DFT results

amorphous InGaZnO4, Zn atom (bonded to 4 O; to 5 O without the defect; 2.80 Å from the defect) at an O vacancy holding one H (charge +1; as H on metal; the missing O was bonded to 1 In, 1 Ga and 2 Zn; nearest metals Ga at 1.9 Å, In at 2.3 Å, Zn at 2.6 Å, Zn at 3.1 Å and In at 3.6 Å) | r2SCAN (remark: not checked against measurements; a learned potential made the glass; includes a lasting rearrangement of the glass; without the cell's charged background, about 0.2 eV higher per unit of positive charge; with the core hole its sign may differ) | initial-state Zn 1s core-level binding energy shift relative to the Zn average in the defect-free film 0.32 eV | defect-induced initial-state shift in the Zn 1s binding energy of the same atom 0.29 eV